With r²SCAN, we obtain for ScMg6Ti2C (P-3m1) a heat of formation of -0.21 eV/atom.

With PBE0, we obtain for Sr2SF2 (P-3m1) a heat of formation of -3.38 eV/atom.

Calculations on NaBiSe2 (R-3m) with r²SCAN+rVV10 yield a heat of formation of -0.86 eV/atom.

With r²SCAN+rVV10, we obtain for YOI (Imm2) a heat of formation of -2.94 eV/atom.

With r²SCAN+rVV10, we obtain for In5AlI8 (F-43m) a heat of formation of -0.51 eV/atom.

With SCAN, we obtain for BaIr2Sn2 (P4/nmm) a heat of formation of -0.51 eV/atom.

When VO (face-centred cubic, NaCl type, Fm-3m) is measured, the formation enthalpy is -432 kJ/mol (298 K). Calculations on VO (Cmcm) with r²SCAN+U yield a heat of formation of -2.10 eV/atom.

Calculations on CuVF5 (C2/c) with r²SCAN yield a heat of formation of -2.66 eV/atom.

Calculations on Ca3Ta2N4 (P-3m1) with r²SCAN yield a heat of formation of -1.21 eV/atom.

Calculations on Sc4Pt4Sb3Te (P-43m) with r²SCAN yield a heat of formation of -1.20 eV/atom.

In experiments on V2O5 (Pmmn), the formation enthalpy is -1556 kJ/mol (298 K). With r²SCAN+rVV10, we obtain for V2O5 (Pnma) a heat of formation of -2.50 eV/atom.

Calculations on MoB2S4 (P-6m2) with r²SCAN+rVV10 yield a heat of formation of -0.68 eV/atom.